Simulation summary

formula & space group & method & result \\
\hline
MoIrAl3 & No. 221 & r2SCAN & maximum on-site magnetic moment 1.26 μ_B; net magnetization 0.25 T; Fermi-level spin polarization magnitude 60 %; FM stabilisation energy against the most favourable competing order 4 meV per magnetic atom \\
vanadium(II) oxide & No. 12 & r2SCAN+DMFT at 600 K, paramagnetic & largest unscreened (instantaneous) local moment along one axis within DMFT 2.17 μ_B; maximum persistent local magnetic moment along one axis in the paramagnetic state (DMFT) 1.50 μ_B; PM-state E_gap (DMFT) 0.0 eV \\
ThGaSi & I41md & r2SCAN & cell volume per atom 21.4 Å³ per atom \\
MgScHfTiO6 & No. 146 & HSE06 & computed energy gap 2.63 eV \\